formula  system  method  remark  result
3-layer MoSe₂ nanosheet with mirror-symmetric AbA–BcB–AbA stacking  stacking notation starts at the bottom, capitals mark anions  r2SCAN+rVV10  not checked against measurements  Ev(Γ) vs. top-surface vacuum level -5.246 eV; share of the VBM partial charge density in layer 1 from the bottom 19 %; share of the VBM partial charge density in layer 2 from the bottom 61 %; share of the VBM partial charge density in layer 3 from the bottom 19 %; CBM at 0.56 of Γ→K vs. vacuum (top surface) -4.043 eV; contribution of layer 1 from the bottom to the conduction band minimum 29 %
parallel bilayer of ZrS2 on H-MoTe2 in AbA CaB stacking  site order bottom to top, uppercase = anion, coherently strained layers  r2SCAN+rVV10  not checked against measurements; rough, as the gap is nearly or fully closed  valence band maximum at the K point with respect to the top-surface vacuum level -5.418 eV; share of the VBM partial charge density in layer 1 from the bottom 100 %; share of the VBM partial charge density in layer 2 from the bottom 0.00 %; conduction band minimum at M relative to the top vacuum level -5.414 eV; contribution of layer 1 from the bottom to the conduction band minimum 0.00 %; contribution of layer 2 from the bottom to the conduction band minimum 100 %
AbC/AcB structure of antiparallel (AP) bilayer HfSe₂  stacking notation starts at the bottom, capitals mark anions  optB86b-vdW  not checked against measurements  VBM relative to the vacuum level above -5.534 eV; E_CBM w.r.t. the vacuum above the top surface -5.132 eV
3-layer stack of H-MoTe2 in AbA BcB CbC stacking  stacking notation starts at the bottom, capitals mark anions  optB86b-vdW  not checked against measurements  VBM relative to the vacuum level above -4.979 eV; E_CBM w.r.t. the vacuum above the top surface -4.092 eV
ML WS₂ atop polar ML CuGaP₂Se₆  2×2 on 1×1 unit cells, mismatch taken up by the polar layer, its dipole directed away from WS₂, which is on the side opposite the Cu atoms  optB86b-vdW  not checked against measurements  VBM relative to the vacuum level above -5.839 eV; E_CBM w.r.t. the vacuum above the top surface -4.940 eV
5-layer stack of MoS2 in AbA BcB CbC BcB CaC stacking  stacking notation starts at the bottom, capitals mark anions  rev-vdW-DF2  not checked against measurements  VBM relative to the vacuum level above -5.605 eV; E_CBM w.r.t. the vacuum above the top surface -4.664 eV
bilayer α-In₂Se₃ with AbBcA BaCcB stacking (tetrahedral sides facing away from each other)  out-of-plane pressure of 0.5 GPa, stacking labeled bottom to top, anions in uppercase  r2SCAN+rVV10  not checked against measurements; a layer's own planes slip at some shifts, so it may keep its form only by symmetry  valence band edge relative to the vacuum level above the top surface (at 0.30 of the distance from Γ to M) -5.277 eV; share of the VBM partial charge density in layer 1 from the bottom 56 %; share of the VBM partial charge density in layer 2 from the bottom 44 %; conduction band edge at Γ with respect to the vacuum level above the slab -4.264 eV; contribution of layer 1 from the bottom to the conduction band minimum 48 %; contribution of layer 2 from the bottom to the conduction band minimum 52 %
an NbOI2-type monolayer of NbOI2  at +2% strain along the metal-oxygen chain axis with the other axis held, relaxed from a polar start  HSE06 on r2SCAN+rVV10 geometries  not checked against measurements  valence band maximum relative to the vacuum above (at X) -5.940 eV; CB edge position (Y point) vs. top vacuum level -3.986 eV
a 5-layer stack of GaS in AbbA CaaC AbbA CaaC AbbA stacking  sites lettered from the bottom, anions in capitals  HSE06 on r2SCAN+rVV10 geometries  not checked against measurements  Ev(Γ) vs. top-surface vacuum level -6.226 eV; share of the VBM partial charge density in layer 1 from the bottom 8 %; share of the VBM partial charge density in layer 2 from the bottom 25 %; share of the VBM partial charge density in layer 3 from the bottom 34 %; share of the VBM partial charge density in layer 4 from the bottom 25 %; share of the VBM partial charge density in layer 5 from the bottom 8 %
SnS-type monolayer SnS  -2% uniaxial armchair strain, no in-plane Poisson relaxation, optimization started from the polar phase  DFT-PBEsol  not checked against measurements; it has no polar well  VBM relative to the vacuum level above -4.386 eV; E_CBM w.r.t. the vacuum above the top surface -3.179 eV
vdW heterobilayer (top layer PtSe₂, bottom layer ZrS₂, 0° twist, AbC AbC stacking)  site order bottom to top, uppercase = anion, coherently strained layers  optB86b-vdW  not checked against measurements  VBM relative to the vacuum level above -5.744 eV; E_CBM w.r.t. the vacuum above the top surface -5.396 eV
a bilayer of MoSSe (S-Mo-Se from the bottom) on MoSe2 in AbA CbC stacking  sites lettered from the bottom, anions in capitals, strained to a common lattice  rev-vdW-DF2 with spin-orbit coupling  not checked against measurements  valence band maximum at the K point with respect to the top-surface vacuum level -4.781 eV; share of the VBM partial charge density in layer 1 from the bottom 99 %; share of the VBM partial charge density in layer 2 from the bottom 1 %; CB edge position (K point) vs. top vacuum level -4.011 eV; contribution of layer 1 from the bottom to the conduction band minimum 0.00 %; contribution of layer 2 from the bottom to the conduction band minimum 100 %
rhombohedral-stacked WS₂ bilayer in the AbA BcB configuration  under -1% biaxial strain, stacking listed bottom to top, anions in uppercase  HSE06 on r2SCAN+rVV10 geometries  not checked against measurements  Ev(Γ) vs. top-surface vacuum level -5.848 eV; share of the VBM partial charge density in layer 1 from the bottom 47 %; share of the VBM partial charge density in layer 2 from the bottom 53 %; CBM at 0.53 of Γ→K vs. vacuum (top surface) -3.709 eV; contribution of layer 1 from the bottom to the conduction band minimum 57 %; contribution of layer 2 from the bottom to the conduction band minimum 42 %
vdW heterobilayer (top layer SnSe₂, bottom layer ZrSe₂, 0° twist, AbC AbC stacking)  site order bottom to top, uppercase = anion, coherently strained layers  HSE06 on r2SCAN+rVV10 geometries  not checked against measurements  Ev(Γ) vs. top-surface vacuum level -6.249 eV; share of the VBM partial charge density in layer 1 from the bottom 98 %; share of the VBM partial charge density in layer 2 from the bottom 2 %; conduction band minimum at M relative to the top vacuum level -5.148 eV; contribution of layer 1 from the bottom to the conduction band minimum 50 %; contribution of layer 2 from the bottom to the conduction band minimum 50 %
AbC AcB-stacked antiparallel heterobilayer of SnS₂ on HfS₂  site order bottom to top, uppercase = anion, coherently strained layers  optB86b-vdW  not checked against measurements  VBM relative to the vacuum level above -6.537 eV; E_CBM w.r.t. the vacuum above the top surface -5.364 eV
0°-aligned CdBr₂-on-InSe heterobilayer in the AbbA CaB registry  site order bottom to top, uppercase = anion, coherently strained layers  optB86b-vdW  not checked against measurements  VBM relative to the vacuum level above -6.054 eV; E_CBM w.r.t. the vacuum above the top surface -4.555 eV
α-In₂Se₃-type Ga₂Se₃ monolayer  biaxial strain: -2%, starting geometry for relaxation: polar, metal coordination: 4 (bottom), 6 (top)  DFT-r2SCAN  not checked against measurements  VBM relative to the vacuum level above -6.203 eV; E_CBM w.r.t. the vacuum above the top surface -4.793 eV
6-layer stack of InSe in AbbA BccB CaaC AbbA BccB CaaC stacking  stacking notation starts at the bottom, capitals mark anions  rev-vdW-DF2 with spin-orbit coupling  not checked against measurements  E_VBM − E_vac (top-side vacuum, k at 0.12 of Γ→K) -5.537 eV; share of the VBM partial charge density in layer 1 from the bottom 7 %; share of the VBM partial charge density in layer 2 from the bottom 16 %; share of the VBM partial charge density in layer 3 from the bottom 24 %; share of the VBM partial charge density in layer 4 from the bottom 25 %; share of the VBM partial charge density in layer 5 from the bottom 18 %
4-layer stack of BN in Ab Ca Ab Bc stacking  stacking notation starts at the bottom, capitals mark anions  DFT (LDA)  not checked against measurements  VBM relative to the vacuum level above -5.886 eV; E_CBM w.r.t. the vacuum above the top surface -1.780 eV
vertical heterostructure of bottom WS₂ (AbA), middle MoS₂ (BcB) and top WS₂ (AbA) monolayers  site order bottom to top, uppercase = anion, coherently strained layers  rev-vdW-DF2  not checked against measurements  VBM relative to the vacuum level above -5.466 eV; E_CBM w.r.t. the vacuum above the top surface -4.345 eV
MoSe₂/WSe₂/MoSe₂ sandwich structure in the AbA/BcB/CaC configuration (bottom/middle/top)  site order bottom to top, uppercase = anion, coherently strained layers  HSE06 on r2SCAN+rVV10 geometries  not checked against measurements  Ev(Γ) vs. top-surface vacuum level -5.420 eV; share of the VBM partial charge density in layer 1 from the bottom 14 %; share of the VBM partial charge density in layer 2 from the bottom 65 %; share of the VBM partial charge density in layer 3 from the bottom 20 %; CB edge position (K point) vs. top vacuum level -3.899 eV; contribution of layer 1 from the bottom to the conduction band minimum 100 %
van der Waals homobilayer of SnSe₂ (twist angle θ = 0°, AbC BcA stacking)  stacking notation starts at the bottom, capitals mark anions  optB86b-vdW  not checked against measurements  VBM relative to the vacuum level above -6.069 eV; E_CBM w.r.t. the vacuum above the top surface -5.650 eV
a 3-layer stack of GaSe in AbbA BccB CbbC stacking  sites lettered from the bottom, anions in capitals  HSE06 on r2SCAN+rVV10 geometries  not checked against measurements  valence band edge relative to the vacuum level above the top surface (at 0.12 of the distance from Γ to M) -5.822 eV; share of the VBM partial charge density in layer 1 from the bottom 25 %; share of the VBM partial charge density in layer 2 from the bottom 51 %; share of the VBM partial charge density in layer 3 from the bottom 24 %; conduction band edge at Γ with respect to the vacuum level above the slab -3.576 eV; contribution of layer 1 from the bottom to the conduction band minimum 31 %
4-layer stack of WSi2N4 in AbBcBbA BcCaCcB CaAbAaC AbBcBbA stacking  stacking notation starts at the bottom, capitals mark anions  rev-vdW-DF2  not checked against measurements  VBM relative to the vacuum level above -4.925 eV; E_CBM w.r.t. the vacuum above the top surface -3.276 eV